Simulation summary

Formula; Case; Functional; Remark; Log10 of the net rate per site in s⁻¹, ignoring competing reactions (150 °C); Log10 of the net rate per site in s⁻¹, ignoring competing reactions (250 °C); Log10 of the net rate per site in s⁻¹, ignoring competing reactions (350 °C); Log10 of the net rate per site in s⁻¹, ignoring competing reactions (450 °C)
bare TiN(100) surface; reaction AlMe2(OiPr) → AlMe2* + OiPr* (AlMe2(OiPr) = isopropoxodimethylaluminium), 1.16 nm² supercell, gas pressure 10 Pa; transition-state theory on r2SCAN+rVV10; "this method missed its lab check on sticking probabilities; a structure isn't fully relaxed; the product can fall back, so it assumes a further step that takes 1 s; with estimated vibrations"; -17.9; -14.6; -12.4; -10.8